Calculations on BaBiTe2F (space group C2/m) with HSE06+D3(BJ) yield a formation energy per atom of -1.73 eV atom⁻¹.
With DFT (r2SCAN), we obtain for Hf3NbN4 (space group #69) a formation energy per atom of -1.81 eV atom⁻¹.
Calculations on SnCdZn5O7 (space group R3m) with MACE-MPA-0 (machine-learned potential) yield a formation energy per atom of -1.40 eV atom⁻¹.
Calculations on Na5HCl4 (space group #139) with PET-MAD-S 1.6 (machine-learned potential) yield a formation energy per atom of -1.72 eV atom⁻¹.
Calculations on Y2AuZn3 (space group #99) with DFT (r2SCAN) yield a formation energy per atom of -0.38 eV atom⁻¹.
Calculations on niobium diarsenide (NbAs2) (space group #12) with SevenNet-l3i5+D3(BJ) (machine-learned potential) yield a formation energy per atom of -0.60 eV atom⁻¹.
With RPA@r2SCAN, we obtain for TiPtS3Se (space group Pm) a formation energy per atom of -0.91 eV atom⁻¹.
With DFT (r2SCAN), we obtain for Ag2SnSTe2 (space group #156) a formation energy per atom of -0.14 eV atom⁻¹.